Simulation summary

When a 2D sheet of AgBrCl (space group Cm, no. 8) (layer count 1) is calculated with rVV10, the average DOS within approximately ±0.2 eV of the Fermi level is 1.066 states/eV per atom.

We ran r2SCAN on neutral Li on the Ir site in LiNbIrAl intermetallic (space group F-43m, no. 216) (supercell size: 32 atoms, reference: pure elements) and found that its formation enthalpy is 5.36 eV.

When a 2D sheet of Hf<sub>3</sub>S<sub>4</sub>Se<sub>2</sub> (space group P31m, no. 157) (4L) is calculated with HSEsol, the computed band gap is 1.49 eV.

When the (010) surface of Co2Pt2NiAl (space group C2/m) (7.4 Å film) is calculated with MS-B86bl, the WF is 4.75 eV.